First-principles data

Q: What does HISS give for monoclinic Ti₅MnIr₆ in P2/m (remark: not the ground state)?
A: The theoretical band gap is 0.00 eV.

Q: What does HSE give for orthorhombic Fe₅Ag₄Ni in Pmmm?
A: The total magnetic moment per atom is 1.65 μB/atom.

Q: What does r²SCAN give for monoclinic Sr₃Cu₂Ga₇(100) in C2/m (13.7 Å slab)?
A: The E_vac − EF is 3.07 eV.

Q: What does GGA-PBEsol give for a (101̄0) surface slab of BaSr (ca. 11 Å thick, outermost barium exchanged for europium)?
A: The density of states N(E) averaged over approximately EF ± 0.2 eV is 1.532 states/eV per atom, the near-EF spin polarization is 9.89 % and the maximum spin magnetic moment on a single atom is 7.195 μB.

Task: estimate the optB88-vdW result for tetragonal Cs₂CuAuCl₆(100) in I4/mmm (7.1 Å slab) (remark: doubtful: the result may owe much to the strain of another method's geometry).
Answer: theoretical lowest direct band-gap energy E_dir 1.296 eV

Q: What does PET-OMat-S (machine-learned potential) give for tetragonal FeCoPdNi in P4mm?
A: The compression modulus is 167 GPa.

Q: What does r²SCAN give for a neutral As vacancy in CdIn2SiAs4 in I-42m (32-atom cell, from the pure elements)?
A: The E_form is 2.88 eV.

Task: estimate the r²SCAN result for tetragonal AgRa₂ReS₂O₄ in I4/mmm.
Answer: E_f -1.68 eV/atom